First-principles data

crystal & symmetry & case & theory & remark & result & expt. \\
\hline
orthorhombic IrCoNa$_2$O$_4$ & Imma, No. 74 & - & r2SCAN meta-GGA & - & magnetic moment per atom 0.00 μB/atom & - \\
HfMo2O8 & P-3m1 & - & r²SCAN+rVV10 & - & formation enthalpy -2.55 eV per atom & - \\
orthorhombic HgTlSbTe$_3$ & Cmcm, No. 63 & - & HSE06 hybrid DFT & - & computed direct band gap 0.68 eV & - \\
monoclinic WNb$_3$LaO$_{12}$ & Pm, No. 6 & temperature: 1200 & PET-MAD, by classical dynamics at 300 K & - & α$_L$(300 K) from MD with a universal MLIP 2.9 ppm/°C & - \\
orthorhombic Nd$_3$SbO$_7$ & Cmcm, No. 63 & - & r²SCANh & 4f levels left out & computed direct band gap 4.70 eV & - \\
trigonal Sb$_6$Te$_7$Se$_2$ & P-3m1, No. 164 & - & HSE06 hybrid DFT & - & computed bandgap energy 0.00 eV & - \\
monoclinic CuGd$_2$Ge$_6$ & C2/m, No. 12 & - & r²SCAN+rVV10 & - & magnetic moment per atom 0.00 μB/atom & - \\
monoclinic RuCoCa$_2$O$_6$ & P2$_1$/c, No. 14 & - & r2SCAN meta-GGA & - & largest local moment 1.49 μ_B; magnetization 0.33 T; energy advantage of parallel spin alignment over the best alternative arrangement 27 meV per magnetic atom & - \\
cubic ScS$_2$ & Pa-3, No. 205 & - & DFT (PBE) & - & atomic volume 20.5 A^3/atom & - \\
monoclinic Ga$_2$Se$_3$ & - & - & rev-vdW-DF2 & - & formation enthalpy -0.56 eV per atom & Ga2Se3 (phase not stated): formation enthalpy -405.85 kJ/mol (298 K) \\
trigonal MoSeS & P3m1, No. 156 & - & r²SCAN+D4 & - & magnetic moment per atom 0.00 μB/atom & - \\
triclinic CrAgF$_6$ & P-1, No. 2 & - & r²SCAN+U & - & magnetic moment per atom 0.12 μB/atom & - \\
orthorhombic Mn$_2$CoK$_2$S$_4$ & Ibam, No. 72 & - & r²SCAN+rVV10 & - & mass per unit volume 3.15 g/cm^3; energy above the convex hull of competing phases -4 meV/atom; atomization energy per atom 4.04 eV per atom & - \\
LiBC2N4 & I-42d & - & r²SCAN+rVV10 & - & magnetic moment per atom 0.00 μB/atom & - \\
Cs2HgCl4 & C2221 & - & r²SCAN+rVV10 & - & formation enthalpy -1.71 eV per atom & - \\
cubic CrK$_2$RbF$_6$ & Fm-3m, No. 225 & - & r²SCAN+U & - & atomic volume 18.0 A^3/atom & - \\